DFT results

transition-state theory on HSE06-D3(BJ)//r2SCAN+rVV10 predicts that the reaction H* + H* → H2(g) (recombinative desorption; both atoms leave one Si atom) with both atoms from the first of two neighbouring top atoms that aren't dimerised (SiH-H and SiH-H) on Si(001)-(2×1):H (A = 2.36 nm² per surface cell) (remark: r2SCAN+rVV10 missed its lab check on barriers) has a log10 of the rate constant of crossing the barrier in s⁻¹ (400 °C) of -0.7, a log10 of the rate constant of crossing the barrier in s⁻¹ (600 °C) of 2.6, a log10 of the rate constant of crossing the barrier in s⁻¹ (800 °C) of 4.7 and a log10 of the rate constant of crossing the barrier in s⁻¹ (1000 °C) of 6.1.
transition-state theory on HSE06-D3(BJ)//r2SCAN+rVV10 predicts that the reaction O-TaCl4* + SiH4 → O-TaHCl3* + SiH3Cl (ligand swap with a co-reactant; following O-H* + TaCl5 → O-TaCl4* + HCl; the grafted Ta is bonded to one O and one OH of the surface) on OH-terminated α-cristobalite SiO2(101), 4.9 single SiOH/nm² (A = 1.63 nm² per surface cell) (remark: not checked against measurements) has a log10 of the rate constant of crossing the barrier in s⁻¹ (from the adsorbed state, 300 °C) of 3.2 and a log10 of the rate constant of crossing the barrier in s⁻¹ (from the adsorbed state, 400 °C) of 4.5.
transition-state theory on rev-vdW-DF2//r2SCAN+rVV10 gives the reaction Ge (second layer) + Si (top layer) → Ge (top layer) + Si (second layer) (direct exchange between the top two layers; the two bonded atoms swap places directly, with no adatom or vacancy to help) on Si(001)-(2×1):H (A = 2.36 nm² per surface cell) (remark: not checked against measurements; a bare dimer is flat rather than buckled in some state; a higher saddle may lie on the way) a log10 of the rate constant of crossing the barrier in s⁻¹ (400 °C) of -10.8, a log10 of the rate constant of crossing the barrier in s⁻¹ (600 °C) of -5.0, a log10 of the rate constant of crossing the barrier in s⁻¹ (800 °C) of -1.3 and a log10 of the rate constant of crossing the barrier in s⁻¹ (1000 °C) of 1.2.